DFT results

r²SCAN ΔSCF on r²SCAN+rVV10 geometries predicts that a Si atom (in ClSi; bonded to Cl, and to 4 W of the surface) of reacted Si2Cl6 (split into ClSi (on W), Cl2Si (on W) and 3 × Cl (on W)) on clean (110) surface of tungsten (adsorbed at an areal density of 0.88/nm²) (remark: its lab check passed, but had no case like this; other products may be lower) has a core-level Si 2p3/2 binding energy (from the Fermi level, calibrated to one measured line) of 99.51 eV.

LAK on r²SCAN geometries predicts that a Zn atom (bonded to 5 O; to 4 O without the defect; 3.02 Å from the defect) at an O vacancy (charge +2; the missing O was bonded to 2 In and 2 Zn; nearest metals Zn at 2.0 Å, Zn at 2.4 Å, In at 2.4 Å, In at 2.7 Å and Zn at 3.0 Å) in non-crystalline In–Ga–Zn oxide with [In]:[Ga]:[Zn] = 5:1:6 (remark: such values missed their lab check; a learned potential made the glass; the sign means little, as η is near 1) has a quadrupole coupling C_Q of ⁶⁷Zn of -25.3 MHz.

r²SCAN+rVV10 gives wurtzite GaN with Zn on 8.33% of the cation sites and Ta on 4.17% of the cation sites (stress-free, one quasi-random Ga42Zn4Ta2N48 cell) (remark: not checked against measurements) a static permittivity perpendicular to c (at fixed strain) of 10.06 and a static permittivity along c (at fixed strain) of 11.17.

r²SCAN-D4//ωB97X-D3(BJ) gives the gas-phase dissociative electron attachment e⁻ + TiCl2(OtBu) → TiCl2 + OtBu⁻ (remark: not checked against measurements) a thermochemical threshold energy at 0 K of 3.03 eV.